Simulation summary

zirconium nitride fluoride in F-43m, No. 216, +1% [001] uniaxial strain, lateral dimensions fixed
functional: GGA-PBEsol
elastic strain energy: 1.308 meV per atom
longitudinal stress in uniaxial tension (+) or compression (−): 4.293 GPa

ordered Ga0.75Al0.25As in R3m, No. 160, uniaxial strain ∥ [1-100]: +2%
functional: GGA-PBEsol
elastic strain energy: 3.089 meV per atom
longitudinal stress in uniaxial tension (+) or compression (−): 2.182 GPa

paraelectric lithium niobate, under biaxial strain of -1% in the (11-20) plane
functional: GGA-PBEsol
elastic strain energy: 2.440 meV per atom
average in-plane stress (σxx + σyy)/2 (tensile > 0): -3.307 GPa

YbMg2Sb2 in P-3m1, No. 164, under biaxial strain of +1.5% in the (0001) plane
functional: GGA-PBEsol
remark: 4f levels left out
elastic strain energy: 3.737 meV per atom
average in-plane stress (σxx + σyy)/2 (tensile > 0): 1.429 GPa